Computed values

formula  symmetry  system  functional  remark  surface energy [J/m^2]
TaNiGa  P-6m2  (11-20) surface, 10.3 Å film  PET-OMat-S (machine-learned potential)  -  2.00
Ta2NbO6  P42/mnm  (001) surface, 13.0 Å film  r2SCAN meta-GGA  -  1.91
CsSnFBr2  P21/m  (010) surface, 8.7 Å film  HSE06 hybrid DFT  -  0.10
Y4CS3  I4/mmm  (100) surface, 13.4 Å film  r2SCAN meta-GGA  -  0.72
monoclinic CdCu₂SiSe₃Te  Cm  (010)-oriented surface, 8.2-Å-thick slab  PET-OMat-S (machine-learned potential)  -  0.36
trigonal AgPt₂  P3̄m1  (112̄0)-oriented surface, 12.4-Å-thick slab  MACE-MPA-0 (machine-learned potential)  -  1.61
Ta2Nb5  R-3m  (0001) surface, 6.6 Å film  HSE06 hybrid DFT  doubtful: it includes the strain energy of another functional's geometry  2.93
orthorhombic BaAsF  Cmcm  (001)-oriented surface, 6.5-Å-thick slab  r2SCAN meta-GGA  -  0.52
hexagonal RuWB₄  P6̄m2  (112̄0)-oriented surface, 7.3-Å-thick slab  r2SCAN meta-GGA  -  3.23
orthorhombic SnCuScSe₂Te  Cmcm  (110)-oriented surface, 11.3-Å-thick slab  HSE06 hybrid DFT  doubtful: it includes the strain energy of another functional's geometry  0.29
Hg2Zn3Se4Te  R3m  (010) surface, 4.2 Å film  r2SCAN+D4  doubtful: it includes the strain energy of another functional's geometry  0.29
Mg3Au2In  P4/mmm  (101) surface, 9.5 Å film  GGA-PBEsol  -  1.00
tetragonal Ni₄TiMg₃  P4/mmm  (110)-oriented surface, 8.4-Å-thick slab  HSE06 hybrid DFT  doubtful: it includes the strain energy of another functional's geometry  1.45
tetragonal ZnRh₂Mg₂  P4/mbm  (100)-oriented surface, 12.9-Å-thick slab  GGA-PBEsol  -  1.80
monoclinic Ni₃Fe₂Mn  C2/m  (110)-oriented surface, 9.3-Å-thick slab  MACE-MPA-0 (machine-learned potential)  -  2.59
RbScHgBr6  P312  (11-20) surface, 14.1 Å film  r2SCAN meta-GGA  -  0.10